First-principles data

Zn2FeV3O11 in P-1 by r2SCAN+U => volume 12 A^3/atom